DFT results

- Sc5Co4Pd [P4/mmm], (101) surface, 9.1 Å film: r2SCAN work function 3.6 eV
- MgHfAs2, film with its surfaces parallel to the (11-20) planes, about 8 Å thick (on the ordered crystal's own axes), with Bi for the outermost As: TASK work function 3.9 eV
- AgAl [Fd-3m], (001) surface, 6.0 Å film: HSE06 work function 4.3 eV
- hexagonal Co4Ni3 [P63/m], (0001) facet, 4.0 Å film: PBEsol work function 5.1 eV
- W3Te4 [R-3], (10-11) surface, 14.1 Å film: PBEsol work function 4.8 eV
- Hf2Pt3Pd, film with its surfaces parallel to the (110) planes, about 7 Å thick: HSE06 work function 4.4 eV
- Fe2Ge, film with its surfaces parallel to the (10-10) planes, about 11 Å thick, with Co for the outermost Fe: PBEsol work function 4.8 eV
- tetragonal HfTi4C5 [I4/m], (110) facet, 9.8 Å film: LDA work function 4.5 eV
- tetragonal V8Au [I4/mmm], (110) facet, 6.3 Å film: HSE06 work function 4.6 eV
- AuCuSnBi [P3m1], (11-20) surface, 6.5 Å film: PBEsol work function 4.5 eV
- hexagonal Sc3ZnAl3Si2 [P-62m], (10-10) facet, 17.4 Å film: HISS work function 3.3 eV
- Sr2PdIn2 [C2/m], (001) surface, 11.0 Å film: HSEsol work function 3.1 eV
- orthorhombic Sr2PdAuIn4 [Amm2], (010) facet, 4.6 Å film: PBEsol work function 3.4 eV
- rhombohedral Ta2Nb5 [R-3m], (0001) facet, 6.6 Å film: vdW-DF3-opt2 work function 4.0 eV
- tetragonal Ti2MoSb [P4/mmm], (110) facet, 9.6 Å film: r2SCAN+SOC work function 4.3 eV
- Rh2Pd [I4/mmm], (100) surface, 4.0 Å film: SOGGA work function 4.6 eV